First-principles data

[scalar-relativistic ωB97M-V] an isolated pair of neutral Sb and Hf atoms, lowest electronic state found, head-on collision, by centre-of-mass energy (remark: not checked against measurements): closest-approach distance at 300 eV = 0.986 angstrom, closest-approach distance at 1000 eV = 0.738 angstrom, closest-approach distance at 3000 eV = 0.543 angstrom
[scalar-relativistic MP2] Cl–Ru pair (neutral atoms, isolated), lowest electronic state found, head-on collision, by centre-of-mass energy (remark: not checked against measurements): closest-approach distance at 1 eV = 1.663 angstrom, closest-approach distance at 3 eV = 1.598 angstrom, closest-approach distance at 10 eV = 1.452 angstrom, closest-approach distance at 30 eV = 1.253 angstrom, closest-approach distance at 100 eV = 1.010 angstrom, closest-approach distance at 300 eV = 0.793 angstrom
[scalar-relativistic CCSD(T)] an isolated pair of neutral Ba and Os atoms, lowest electronic state found, head-on collision, by centre-of-mass energy (remark: not checked against measurements): closest-approach distance at 1000 eV = 0.768 angstrom, closest-approach distance at 3000 eV = 0.566 angstrom
[scalar-relativistic ωB97M-V] Cl–Tc pair (neutral atoms, isolated), lowest electronic state found, head-on collision, by centre-of-mass energy (remark: not checked against measurements): closest-approach distance at 1000 eV = 0.550 angstrom, closest-approach distance at 3000 eV = 0.3768 angstrom